First-principles data

According to PBEsol, ordered Sn<sub>0.5</sub>Ge<sub>2.5</sub>C (R3m) has a density of states within about 0.2 eV of the Fermi level of 0.116 states/eV per atom.

At the WC level, CdCu<sub>6</sub>Si (P-6m2) shows a density of states within about 0.2 eV of the Fermi level of 0.316 states/eV per atom.

At the rev-vdW-DF2 level, W<sub>3</sub>Se<sub>4</sub>Te<sub>2</sub> (P-3m1) shows a density of states within about 0.2 eV of the Fermi level of 0.318 states/eV per atom.

According to PBEsol, BaMgCu (P-6m2) has a density of states within about 0.2 eV of the Fermi level of 0.653 states/eV per atom, a mean Fermi velocity of 5.105 10⁵ m/s, a shear modulus (Hill average) of 4.57 GPa, a Young's modulus (Hill average) of 12.99 GPa, an elastic constant C11 of 38.32 GPa and an elastic constant C12 of 36.21 GPa.

According to r2SCAN, Ti2PdAg (Fm-3m) has a density of states within about 0.2 eV of the Fermi level of 0.990 states/eV per atom, a mean Fermi velocity of 3.124 10⁵ m/s, a spin polarisation near the Fermi level of 32.61 % and a largest spin moment on one atom of 0.867 μB.

According to r2SCAN, Y<sub>2</sub>PBi (P4/nmm) has a density of states within about 0.2 eV of the Fermi level of 0.177 states/eV per atom.

According to LDA, PbGe<sub>8</sub>C (R3m) (remark: doubtful) has a density of states within about 0.2 eV of the Fermi level of 0.151 states/eV per atom.

At the r2SCAN level, Ba<sub>3</sub>LaC<sub>4</sub> (I4/mmm) (same cell size and shape as Ba<sub>3</sub>LaO<sub>4</sub>) (remark: doubtful: a missing or small moment may come from starting with too little spin, or none) shows a density of states within about 0.2 eV of the Fermi level of 0.856 states/eV per atom.

According to PBEsol, LaCoNiB2 (I-4m2) has a density of states within about 0.2 eV of the Fermi level of 0.443 states/eV per atom, a shear modulus (Hill average) of 84.47 GPa, a Young's modulus (Hill average) of 212.0 GPa, an elastic constant C11 of 263.3 GPa, an elastic constant C12 of 102.9 GPa and an elastic constant C13 of 97.19 GPa.

Measurements on unstrained MnGaGe (Cu2Sb type, P4/nmm) find an ordered moment of 1.66 μB (for Mn, M(I) site). According to LDA, MnGaGe (P4/nmm) (+2.25% shear strain between [110] and [001]) has a density of states within about 0.2 eV of the Fermi level of 0.637 states/eV per atom, a spin polarisation near the Fermi level of -15.17 %, a largest spin moment on one atom of 2.174 μB, an energy relative to the unstrained cell of 1.712 meV/atom and a shear stress of 1.772 GPa.

According to WC, Nb<sub>2</sub>IrCo<sub>3</sub> (R-3m) (same cell size and shape as Zr<sub>2</sub>IrCo<sub>3</sub>) has a density of states within about 0.2 eV of the Fermi level of 1.618 states/eV per atom, a spin polarisation near the Fermi level of -13.73 % and a largest spin moment on one atom of 0.672 μB.

According to PBEsol, MoCo (P4/mmm) (under biaxial strain of -1% in the (001) plane) has a density of states within about 0.2 eV of the Fermi level of 0.609 states/eV per atom, a mean Fermi velocity of 5.630 10⁵ m/s, an energy relative to the unstrained cell of 4.131 meV/atom and a mean in-plane stress, positive in tension of -5.116 GPa.